formula & symmetry & case & theory & result \\
\hline
CrPdOSe & Pm & +1.6% uniaxial strain along [001] & WC & average DOS within approximately ±0.4 eV of the Fermi level 0.596 states/eV per atom; largest single-site spin moment (m$_{max}$) 2.407 μ_B \\
ScHf3Al12 & P4mm & -3% uniaxial strain along [001], other dimensions held & DFT (PBE) & average DOS within approximately ±0.4 eV of the Fermi level 0.301 states/eV per atom; elastic strain energy 9.848 meV per atom; applied uniaxial stress (σ > 0 for tension) -6.370 GPa \\